compound & case & theory & remark & result \\
\hline
AlOF (amorphous) & ligand transfer F* + SiHCl(CH3)2 → H* + SiFCl(CH3)2, which hands H to a top Al atom (originally bonded to 4 F and 2 O), 1.39 nm² cell & HSE06-D3(BJ)//r²SCAN+rVV10 & not checked against measurements; includes a rearrangement after desorption; one site of one small amorphous model; the starting site has a lower form & product desorption energy -0.12 eV \\
reaction SiH3N(CH3)2* → N(CH3)2* + SiH3* on Si-terminated MnP-type RhSi(011) (axes b < a < c) precovered with 3.8 PF3 per nm² & 1.58 nm² cell & rev-vdW-DF2 & this method missed its lab check on clean surfaces' barriers; the layer rearranges into a higher form than its reference, and a lower one may exist; an adsorbed state may be short-lived; it may split as it lands; the barrier may be far too high, as the path may not begin at the reactant's lowest pose; only an estimate, as no saddle converged & activation energy (E$_{a}$) relative to the adsorbed reactant state 0.40 eV \\